Calculated properties

formula; case; method; remark; Pt Bader charge (ground state) [e]; final-state Bader charge of Pt, including the core-hole charge [e]
Pt(111) (clean surface); "surface Pt atom (bonded to H and 9 Pt, and to C of the adsorbate; 0.2 Å above the adsorbate-free surface's top heavy atom) beside reacted dicobalt hexacarbonyl tert-butylacetylene (split into C12H9Co2O6 (on Pt) and H (on Pt)), adsorption density 0.94 nm⁻²"; r²SCAN on r²SCAN+rVV10 geometries; other products may be lower; 0.09; 0.15